Crystal & Space group & Case & Method & Remark & Result \\
\hline
Cs2AuSbBr6 & P4/mmm & - & PBE+D3(BJ) & doubtful & DOS at E_F 0.154 states/eV per atom \\
TaNbO4 & Cmmm & - & AM05 & - & V/N 12 Å^3/atom \\
HfWTi2Si4 & Pm & under uniaxial strain of +2% in the [010] direction & PET-OMAD-S (machine-learned potential) & - & V/N 15 Å^3/atom \\
zinc-blende AlN & - & under uniaxial strain of +2.4% in the [111] direction & MEAM (force field) & - & strain energy E_s 4.846 meV/atom; σ_uniaxial (tensile > 0) 6.314 GPa \\